{"formula": "Cd5TeS4", "sg": "I-4", "case": "temperature: 600, bands: hse06, doping: 19", "xc": "Boltzmann transport at a constant relaxation time (r²SCAN's bands fitted to HSE06's, with spin-orbit coupling)", "S (p = 10¹⁹ cm⁻³, T = 600 K, constant τ) [uV/K]": 448, "hole inertial (conductivity) effective mass at 600 K for p = 10¹⁹ cm⁻³ [m_0]": 1.19, "p-type complexity factor Nv*K* at 600 K and p = 10¹⁹ cm⁻³": 1.6, "power factor S²σ at optimal hole doping at 600 K for a relaxation time of 10 fs [μW/(cm K²)]": 21.9, "(S²σ)_max for hole doping along the highest-PF axis (CRTA, τ = 10 fs, T = 600 K) [μW/(cm K²)]": 22.0, "p-type power factor anisotropy at 600 K (best-axis peak over worst-axis value at the same doping)": 1.0}